Calculations on Sr2ZnSbAs (space group Cmc21) with PET-OMat-S+D3(BJ) (machine-learned potential) yield a lowest zone-centre optic mode frequency (negative when imaginary) of 39.20 cm^-1, a mean κ_lat (T = 300 K) of 1.258 W/m·K and an average κL at room temperature (isotopically pure) of 1.265 W/m·K.